## iron manganese boride (FeMn3B2) [Fmm2, No. 42]
optB88-vdW results
remark: doubtful: it includes the strain energy of another functional's geometry
ΔEf: -0.37 eV/atom

## Hf5Hg intermetallic [P4/mmm, No. 123]
MS-PBEl results
ΔEf: -0.08 eV/atom